Calculated properties

Compound	Symmetry	Case	Functional	Calculated bandgap [eV]
AlB3N4	Imm2	at p = 3 GPa	HSE03	3.4
PbGa2CaO6	R-3	at p = 3 GPa	WC	2.4